1. ordered W0.75Mo0.25Se2 [Pmm2, No. 25]: HSE06@PBE computed widest gap near the Fermi level 1.267 eV, computed gap between filled and empty levels 1.267 eV
2. ZnZrO3 (zinc zirconate) [R3c, No. 161]: PBE0@PBE computed widest gap near the Fermi level 6.356 eV, computed gap between filled and empty levels 6.356 eV